Computed values

With DFT-LDA, we obtain for AlNi2AgTe4 (I-42m) an average DOS within approximately ±0.2 eV of the Fermi level of 0.638 states/eV per atom.